crystal, symmetry, system, theory, result, observed
CNTa₂, "P3m1, trigonal", "biaxial ε∥ = -3%, (0001) plane", DFT (PBEsol), lowest Γ-point phonon frequency excluding acoustic modes (imaginary reported as negative) 66.56 cm-1, -
Pb₃Se₂Sn₂Te₃, "R3m, rhombohedral", -1.6% uniaxial strain parallel to [11̄00], DFT (PBEsol), "strain-induced change in total energy 1.313 meV/atom; σ (uniaxial, tension positive) -0.853 GPa", -
AsPTa, "P1̄, triclinic", -, LC-ωPBE, cell volume per atom 16.3 Å3/atom, -
Hg₂MgS₃, "Cmc2₁, orthorhombic", -, evGW@r2SCAN, computed minimum vertical band gap 1.951 eV, -
PdCu2, C2/m, +1.2% uniaxial strain along [100], MEAM (force field), lowest Γ-point phonon frequency excluding acoustic modes (imaginary reported as negative) 110.0 cm-1, -
C₅Mo₂W₂Zr, "P3m1, trigonal", -, MACE-MPA-0 (machine-learned potential), C44 104.4 GPa; ν (Hill average) 0.323; polycrystalline longitudinal elastic wave velocity vl 7.156 km/s; polycrystalline transverse sound velocity 3.656 km/s; Debye temperature (elastic) 551.1 K, -
Ca₂MgO₃, "P3̄m1, trigonal", -, DFT (PBEsol), lowest Γ-point phonon frequency excluding acoustic modes (imaginary reported as negative) 162.8 cm-1; ⟨ε∞⟩ 3.748; long-wavelength index of refraction (isotropic average) 1.936; optical birefringence (extraordinary minus ordinary) -0.003, -
SnZn, "P6̄m2, hexagonal", -, DFT (r2SCAN), density 6.912 g/cm³; average nearest-neighbour interatomic distance 2.925 Å; unit cell dimension a 3.455 Å; unit-cell edge length c 4.278 Å; mean distance between the zinc site and the 12 closest atoms 3.190 Å, -
Cs2BaCl2Br2, I4/mmm, -, DFT (LDA), cell volume per atom 40.4 Å3/atom, -
Nb, Im-3m, "+1.5% uniaxial strain along [001], other dimensions held", GFN1-xTB (tight binding), "strain-induced change in total energy 2.647 meV/atom; σ (uniaxial, tension positive) 2.053 GPa", -
cubic MnO₄V₂, -, in the unit cell of ZnV₂O₄, TASK, net magnetization 1.29 μB/atom, "unstrained MnO4V2 (spinel, Fd-3m): saturation moment per atom = 0.3 μB"
Ba₂H₆Mg, "P3̄m1, trigonal", -, RPA@r2SCAN, formation energy from the elements -0.56 eV atom⁻¹, -
In4P2AsSb, P3m1, -, PET-OMAD-S (machine-learned potential), formation energy from the elements -0.13 eV atom⁻¹, -
half-Heusler FeSbTa, "F4̄3m, cubic", "biaxially strained by +2.4% in the (111) plane, cell otherwise fixed", r2SCAN+rVV10, strain-induced change in total energy 25.54 meV/atom; direction-averaged in-plane stress σip (positive for tension) 9.381 GPa, -
SSe₃Zn₄, "P4̄3m, cubic", -, DFT (r2SCAN), mixing enthalpy with respect to F4̄3m ZnS and F4̄3m ZnSe 7.103 meV/atom, -
N₃VW₂, "Cm, monoclinic", in the unit cell of TaW₂N₃, PBEsol+DMFT, maximum long-time d-shell magnetic moment in the paramagnetic phase 0.323 Bohr magnetons; largest instantaneous d-shell moment m_inst 1.777 Bohr magnetons; quasiparticle mass enhancement 1.213, -